At the PET-OMat-S (machine-learned potential) level, the neutral V_Ge defect (site 5 of 5) in SnGe₉ in I4̄m2 (supercell size: 30 atoms, chemical potential limit: Ge-rich) shows a formation energy of 1.58 eV.

According to r2SCAN, the neutral Ge_Si defect (next to 2 Si and 2 Sn) in Sn₄GeSi₃ in Amm2 (relative to the pure elements, supercell of 32 atoms) has a formation energy of -0.11 eV.

According to r2SCAN, the neutral V_Y defect (next to 2 As, 1 Sb and 3 Se) in Y₄SbAsSe₂ in P2/m (relative to the pure elements, supercell of 32 atoms) has a formation energy of 2.28 eV.

According to r2SCAN, the neutral V_Ga defect (5-fold site) in LaIrPdGa₂ in P4/nmm (relative to the pure elements, supercell of 30 atoms) has a formation energy of 2.33 eV.